Q: What does r2SCAN give for Ge2Si3 (space group Imma, orthorhombic) (-2% isotropic strain within the (010) plane) (remark: doubtful: the gap is so narrow that the bands may be inverted)?
A: The m_e* is 0.22 m₀.